Simulation summary

| compound | space group | system | method | remark | lanthanum-139 principal hyperfine constant closest to zero [MHz] | ¹³⁹La A-tensor principal component (intermediate in magnitude) [MHz] | largest-magnitude principal value of the ¹³⁹La hyperfine tensor [MHz] |
|---|---|---|---|---|---|---|---|
| m-zirconium oxide | - | Ga-La pair (Ga(Zr)–La(Zr)), charge -1, spin 1/2, about C1 symmetry, nucleus: La with 7 O at 2.24 to 2.52 Å, part of the defect, 4.44 Å from the atom with the most spin | HSE | this charge is never the stable one; the isotropic part lacks core polarization | 64.8 | 65.3 | 128 |
| hexagonal La2O3 | P-3m1 | Ni on La's site, charge -2, spin 1/2, about C1 symmetry, nucleus: La with 7 O at 2.37 to 2.74 Å and 1 Ni at 3.00 Å, 3.0 Å from the atom with the most spin | HSE | hardly checked against measurements for such a metal; the isotropic part lacks core polarization | -5.49 | -5.83 | -7.74 |